crystal, space group, system, method, calculated bandgap [eV]
PdCl2, Pnnm, -, HSE06, 2.40
ZnGaAlO4, Imma, -, HSE06, 5.10
Sc2MgAl5, P4/mmm, -, r2SCAN+rVV10, 0.00
LaHg3P3, P63/mmc, -, HSE06, 0.00
MnTi2O4, Fd-3m, -, r2SCAN, 0.00
CsAg2TaTe4, Ama2, -, r2SCAN, 1.58
Al4GeO8, P2_1, -, r2SCAN, 3.87
ordered In0.5Al1.5O3, R3, -, HSE06, 5.53
Ca2ZnAs2, Pm, -, HSE06, 0.66
RuGa2Al, P4_2nm, -, r2SCAN, 0.47
Cu2HgTiTe4, P-42m, -, HSE06, 1.55
Tl2PdAs4Se8, Cm, -, HSE06, 1.55
Sc4Rh3Ir, Im-3m, -, r2SCAN, 0.00
CaHfO3, Cmcm, -, HSE06, 4.70
Cs2NiTe2, Cmmm, -, r2SCAN+rVV10, 0.79
Ga4OSe5, P3m1, -, r2SCAN, 1.40
Pd3SnO8, P21/m, -, r2SCAN, 1.43
rock-salt MgS, Fm-3m, start: r²SCAN, GW (G0W0@r2SCAN), 4.78
Sc2TeS2, Immm, -, HSE06+D3, 1.37
KMn2HTe2, P4/mmm, -, HSE06, 0.69
LiMoO2, P-1, -, HSE06, 1.81
Zn3Se2S, Cc, -, HSE06, 2.68
Ag3Au5S4, R-3m, -, HSE06, 1.50
Ca2Cu3O5, Cmmm, -, r2SCAN+U, 1.29
Zn6(BF4)2As3F, P31m, -, HSE06, 1.72
PbNb2O6, Pbcn, -, PBEsol, 2.91
CsNaY3(O2)F9, P1, -, HSE06, 6.70
CrNiSb2, P-3m1, -, r2SCAN, 0.00
Cs3Li2ScF8, P-3m1, -, HSE06, 8.00
Si13As9, P2/m, -, HSE06, 1.06
BaAgInTe2, R3m, -, r2SCAN, 1.18
CaIr4Sn2Sb10, P1, -, r2SCAN, 0.17